tantalum disilicide [#180], Cl_i, most stable site, Cl next to 6 Si and 2 Ta, host Si displaced off the lattice sites by r²SCAN => shortest chlorine-silicon distance 2.20 Å, shortest chlorine-tantalum distance 2.42 Å, distance from Cl to the nearest ideal Si lattice site (vacant) 1.28 Å